Computed values

fluorosilicate glass (SiOF) with 7% F (modelled as Si36F8O68), reaction Si-F + HBr → Si-Br + HF of one molecule with one Si-F bond, at one 1.57 Å bond picked as typical, with the attacked Si bonded to 1 F and 3 O, and the leaving F to 1 Si, at the transition state
functional: r2SCAN+rVV10
remark: the glass is a bond-switching model
Bader charge of the attacked Si: 3.18 e
Bader charge of the leaving F: -0.79 e
Bader charge of the molecule's Br: -0.46 e
Bader charge of the transferred H: 0.52 e